tantalum phosphide (No. 109) by DFT (r2SCAN) (remark: not checked against measurements) => bulk ballistic conductance per area at 300 K (along [001]) 0.0235 ×10¹⁵ S/m²
aqueous [ZrF2(OH)2(H2O)2], octahedral, singlet by ωB97M-V/SMD//B3LYP-D4 with 12 explicit outer waters => total intrinsic atomic orbital charge on the outer waters 0.24 e
aqueous conversion of [Cu(C3H10N2)(H2O)]⁺ (distorted trigonal planar, singlet, ligand bound by 2 amine N) to [Cu(C3H10N2)(H2O)2]⁺ (tetrahedral, singlet, ligand bound by 2 amine N), balanced by liquid water; ligand, in any protonation state: 1,3-diaminopropane by PBE0-D3(BJ)/SMD//B3LYP-D4 with no outer waters (remark: not checked against measurements) => standard Gibbs energy change at 25 °C 9.1 kJ/mol
gaseous GaCl2(SMe)⁺, doublet, cation of: dichloro(methanethiolato)gallium by ωB97X-D3(BJ) => zero-point energy 1.116 eV, lowest harmonic wavenumber 21 cm-1, highest harmonic wavenumber 3199 cm-1
gas-phase reaction Hf(vinyl)(NMe2)3 → HfH(NMe2)3 + C2H2 by transition-state theory on ωB97M-V//PBE0-D3(BJ) (remark: not checked against measurements) => log10 of the high-pressure rate constant in s⁻¹ (200 °C) -9.0, log10 of the high-pressure rate constant in s⁻¹ (300 °C) -5.1, log10 of the high-pressure rate constant in s⁻¹ (400 °C) -2.3
Hf₃Ir₅B₂ (No. 127), r²SCAN geometry by PBEsol + Boltzmann transport with a constant mean free path (remark: not checked against measurements) => transverse orbital magnetoresistance Δρ/ρ (averaged over three axes, with field times mean free path at 100 T nm) 0.89 %, transverse orbital magnetoresistance Δρ/ρ (averaged over three axes, with field times mean free path at 1000 T nm) 56 %, longitudinal orbital magnetoresistance Δρ/ρ (averaged over three axes, with field times mean free path at 100 T nm) 0.40 %, longitudinal orbital magnetoresistance Δρ/ρ (averaged over three axes, with field times mean free path at 1000 T nm) 14 %
surface reaction O₂(ad) → 2 O(ad) on Ir(111) with coadsorbed CH₂CHCH₂ (1.9 nm⁻²), simulation cell of 1.03 nm² in the surface plane by optB88-vdW//rev-vdW-DF2 (remark: the same calculation in rev-vdW-DF2 missed its lab check on clean surfaces' barriers; any barrier to entering the layer is left out) => energy of the transition state relative to the gas-phase reactant -1.72 eV
Li2PtIn (F-43m) by RPBE (remark: not checked against measurements) => squared Drude plasma energy 45.6 eV²
Nb₂B₃ (No. 63) by DFT (PBEsol) (remark: not checked against measurements) => ballistic conductance per area (across the (001) plane) 0.828 ×10¹⁵ S/m², ballistic conductance per area (across the (100) plane) 0.714 ×10¹⁵ S/m², ballistic conductance per area (across the (010) plane) 0.578 ×10¹⁵ S/m², ballistic conductance per area (across the (110) plane) 0.711 ×10¹⁵ S/m², ballistic conductance per area (across the (101) plane) 0.741 ×10¹⁵ S/m², ballistic conductance per area (across the (011) plane) 0.825 ×10¹⁵ S/m²
aqueous conversion of [TaF3(OH)2(H2O)] (octahedral, singlet) to [TaOF3(H2O)2] (octahedral, singlet), atom balance closed with H2O(liq) by ωB97M-V/SMD//B3LYP-D4 with no outer waters (remark: not checked against measurements) => standard Gibbs energy change at 25 °C 3.4 kJ/mol
polar orthorhombic (space group No. 29, Pca2_1) ZrO₂ containing V on 12.5% of cation sites and compensating cation-site vacancies on 3.12% of cation sites, stress-free, one Zr₂₇V₄O₆₄ SQS, monodomain, 1 = long axis, 3 = polarization direction with fluorite as the nonpolar reference by DFT (PBEsol) (remark: not checked against measurements) => elastic constant C11 254 GPa, elastic constant C22 311 GPa, elastic constant C33 314 GPa, elastic constant C23 117 GPa, elastic constant C13 83 GPa, elastic constant C12 110 GPa
an isolated pair of neutral Rh and In atoms, lowest electronic state found, relative to the separate atoms by scalar-relativistic CCSD(T) (remark: not checked against measurements) => interaction energy (0.9 Å apart) 376.2 eV, interaction energy (1 Å apart) 243.0 eV, interaction energy (1.1 Å apart) 158.4 eV, interaction energy (1.2 Å apart) 103.3 eV, interaction energy (1.3 Å apart) 66.93 eV, interaction energy (1.4 Å apart) 42.71 eV
clean (001) face of TiSi₂ in the C54 structure, surface Si atom (bonded to 3 Si and 4 Ti, and to Si of the adsorbate; level with the adsorbate-free surface's top heavy atom) beside reacted SiCl4 (split into Cl3Si (on Si and Ti) and Cl (on Ti)), surface concentration Γ = 0.64 nm⁻² by r2SCAN+rVV10 (remark: the thin slab distorts; the surface is metastable, as it has a lower form; other products may be lower) => shortest bond length Si-Si 2.53 Å, longest bond length Si-Si 2.58 Å, shortest bond length Si-Ti 2.59 Å, longest bond length Si-Ti 3.01 Å, bond length Si-Si (to the adsorbate) 2.29 Å
ZrCo₂Si₂ (No. 139) by DFT (r2SCAN) (remark: not checked against measurements) => share of the projected density of states at the Fermi level (Zr s orbitals) 1 %, share of the projected density of states at the Fermi level (Zr d orbitals) 33 %, share of the projected density of states at the Fermi level (Co s orbitals) 1 %, share of the projected density of states at the Fermi level (Co p orbitals) 2 %, share of the projected density of states at the Fermi level (Co d orbitals) 49 %, share of the projected density of states at the Fermi level (Si s orbitals) 1 %
the first transition state in the aqueous cleavage of the Si-O bond of SiH3-OSiH3 (a cluster model of hydrogen silsesquioxane) by HF2⁻, 3 further explicit waters, etchant at 1 mol/L, associative path; at this point: Si-F forms and 2 H transfers by B3LYP-D4/C-PCM => Si-O distance (bond to the leaving group) 1.684 Å, magnitude of the imaginary frequency 131 cm-1, Si-F distance (forming bond) 2.184 Å, angle between the forming bond and the bond to the leaving group 82 degrees
isolated neutral K–Cd atom pair, lowest state found, head-on (180° c.m. scattering), c.m. energies by scalar-relativistic r2SCAN (remark: not checked against measurements) => distance of closest approach (at 1000 eV) 0.591 Å, distance of closest approach (at 3000 eV) 0.4005 Å
zinc oxide, Y_Zn, defect charge +1, conc. 1E20 cm-3, w/o free-carrier scattering, directional avg. by HSE06 (partly with r2SCAN force constants) + T-matrix and Boltzmann transport (remark: the same calculation in r2SCAN missed its lab check on dopants that give free carriers; the defect's scattering is probably a little low) => lattice thermal conductivity at 300 K (with only the defect's force-constant change) 38.0 W/(m K)
aqueous equilibrium N2H6²⁺ ⇌ N2H5⁺ + H⁺, ligand, in any protonation state: hydrazine by DLPNO-CCSD(T)/CBS//B3LYP-D4 plus ωB97M-V/SMD solvation with no outer waters and a literature proton hydration energy (remark: the same calculation in ωB97M-V/SMD missed its lab check; the method's mean absolute error on like measurements is 3.2 log units) => pKa at 25 °C -12.0
SiI(CH₃)₃* on Mo(110) by RPBE//rev-vdW-DF2 (remark: the same calculation in rev-vdW-DF2 missed its lab check) => adsorption energy (negative if bound) -0.12 eV, formation energy (against CH4(g), SiH4(g), HI(g) and H2(g)) 0.08 eV
the reaction CHCCHCHC* → CCHCHC* + CH* on Al-terminated θ-CuAl2(001) by r2SCAN+rVV10//rev-vdW-DF2 (remark: the same calculation in rev-vdW-DF2 missed its lab check; the surface itself rearranges) => activation barrier from the adsorbed reactant 1.67 eV
gaseous SbBr2⁺, singlet, cation of: antimony dibromide by ωB97X-D3(BJ) => Sb-Br distance (center to ligand) 2.381 Å, Br-Sb-Br angle 100 degrees
one Mn atom on suspended single-layer 1H-MoTe₂ containing one Mo vacancy by rev-vdW-DF2 on r2SCAN+rVV10 geometries (remark: not checked against measurements; a trap on the path costs more to leave; leaving the opening costs more) => barrier to pass through the sheet from where it lands 0.43 eV
gas-phase addition TS for WOCl₄ + HI → W(OH)Cl₄I, S = 0 pathway by ωB97X-D3(BJ) => H-I distance (breaking bond) 1.82 Å, H-I Mayer bond order (breaking bond) 0.62, W-I distance (forming bond) 2.92 Å, W-I Mayer bond order (forming bond) 0.60, H-O distance (forming bond) 1.32 Å, H-O Mayer bond order (forming bond) 0.31
amorphous In-Ga-Zn-O (In:Ga:Zn = 5:1:6), O atom (of a hydroxyl; neighbours Zn at 2.03 Å (which has 4 O), Ga at 2.08 Å (5 O), In at 2.51 Å (5 O); H at 0.978 Å; 0.98 Å from the defect) at interstitial H (charge -1; as a hydroxyl; nearest metals Zn at 2.4 Å, Ga at 2.5 Å, Zn at 2.6 Å, In at 2.8 Å and In at 3.0 Å) by HSE06 on r2SCAN geometries (remark: such values missed their lab check; a learned potential made the glass; it may ionize in a larger cell; metals trap two of the electrons, and in HSE06 such forms are almost never as stable as charge +1) => quadrupole coupling C_Q of ¹⁷O -6.25 MHz, field-gradient asymmetry η 0.41